| Compound | System | Method | Remark | Result |
|---|---|---|---|---|
| orthorhombic Pca2_1 ZrO2 with Gd and Ge on 6.25% and 3.12% of the cation sites and compensating V_O on 1.56% of the O sites | stress-free, one quasi-random Zr29Gd2GeO63 cell, uniform polarization reversal through the tetragonal structure | r²SCAN+rVV10 | not checked against measurements; probably an upper bound | switching barrier 29.5 meV per formula unit |
| polar orthorhombic (Pca21) Hf0.5Zr0.5O2 with Mg on 3.12% of the cation sites and compensating vacancies on 1.56% of the O sites | (111) film at +1% biaxial strain, one quasi-random Zr16Hf15MgO63 cell, uniform polarization reversal with oxygen crossing the cation planes, through Pbcm | LDA | not checked against measurements | switching barrier 151.5 meV per formula unit; energy of the reversed state relative to the start, with the dopants left in place -0.3 meV per formula unit; spontaneous polarization (half the charge switched along c) 67.2 μC/cm² |
| Ca/Ti co-substituted wurtzite AlN with cation-site fractions of 16.7% Ca and 16.7% Ti | stress-free, one quasi-random Al32Ca8Ti8N48 cell, uniform polarization reversal through the layered hexagonal structure | r²SCAN+rVV10 | not checked against measurements | switching barrier 169.9 meV per formula unit; energy of the reversed state relative to the start, with the dopants left in place -5.3 meV per formula unit; spontaneous polarization (half the charge switched along c) 118.9 μC/cm² |
| polar orthorhombic (Pca21) Hf0.5Zr0.5O2 with Sn on 12.5% of the cation sites | stress-free, one quasi-random Hf14Zr14Sn4O64 cell, uniform polarization reversal through the tetragonal structure | PBEsol | not checked against measurements; the tetragonal structure is no minimum here, so the path may pass by others | switching barrier 52.1 meV per formula unit; energy of the reversed state relative to the start, with the dopants left in place 0.5 meV per formula unit; spontaneous polarization (half the charge switched along c) 50.5 μC/cm² |
| Pca2₁ HfO2 with 6.25% Ce on the cation sites | (111) film at -3% biaxial strain, one quasi-random Hf30Ce2O64 cell, uniform polarization reversal with the polar and spacer layers swapping roles | PBEsol | not checked against measurements | switching barrier 26.5 meV per formula unit; energy of the reversed state relative to the start, with the dopants left in place 0.0 meV per formula unit; spontaneous polarization (half the charge switched along c) 55.4 μC/cm² |
| La-doped wurtzite Al0.67Sc0.33N with La on 2.08% of cation sites | stress-free, one quasi-random Al31Sc16LaN48 cell, lowest unconstrained path found for polarization reversal in 48 formula units | LDA | not checked against measurements | switching barrier 73.2 meV per formula unit |
| wurtzite GaN with Ca on 12.5% of the cation sites and Si on 12.5% of the cation sites | stress-free, one quasi-random Ga36Ca6Si6N48 cell, lowest unconstrained path found for polarization reversal in 48 formula units | HSE06 on r²SCAN+rVV10 geometries | not checked against measurements | switching barrier 83.1 meV per formula unit |
| Pca2_1 ZrO2:Sn with 6.25% Sn on the cation sublattice and 1.56% uncompensated O vacancies on the O sublattice | stress-free, one quasi-random Zr30Sn2O63 cell, uniform polarization reversal with the polar and spacer layers swapping roles | PBEsol | not checked against measurements | switching barrier 44.0 meV per formula unit; energy of the reversed state relative to the start, with the dopants left in place 20.4 meV per formula unit; spontaneous polarization (half the charge switched along c) 50.6 μC/cm² |
| Sc/Ta co-substituted Pca2₁ Hf0.5Zr0.5O2 (Sc on 6.25% of cation sites, Ta on 6.25% of cation sites) | stress-free, one quasi-random Hf14Zr14Sc2Ta2O64 cell, lowest unconstrained path found for polarization reversal in 32 formula units | PBEsol | not checked against measurements | switching barrier 54.0 meV per formula unit |
| orthorhombic Pca2_1 HfO2 with La and Al on 3.12% and 3.12% of the cation sites and compensating V_O on 1.56% of the O sites | stress-free, one quasi-random Hf30LaAlO63 cell, lowest unconstrained path found for polarization reversal in 32 formula units | PBEsol | not checked against measurements | switching barrier 32.3 meV per formula unit |
| Ce-doped o-HfO2 (Pca2₁) at 12.5% of the cation sites, with the dopants layered in successive adjacent cation planes perpendicular to b | stress-free, Hf28Ce4O64 cell, uniform polarization reversal through the tetragonal structure | r²SCAN+rVV10 | not checked against measurements | switching barrier 57.4 meV per formula unit; energy of the reversed state relative to the start, with the dopants left in place -0.2 meV per formula unit; spontaneous polarization (half the charge switched along c) 48.1 μC/cm² |
| polar o-HfO2 with 6.25% of the cations replaced by Al and 1.56% of the O sites left vacant as compensation | (111) film at 0% biaxial strain, one quasi-random Hf30Al2O63 cell, uniform polarization reversal through the tetragonal structure | PBEsol | not checked against measurements; the tetragonal structure is distorted | switching barrier 51.8 meV per formula unit; energy of the reversed state relative to the start, with the dopants left in place 34.0 meV per formula unit; spontaneous polarization (half the charge switched along c) 45.3 μC/cm² |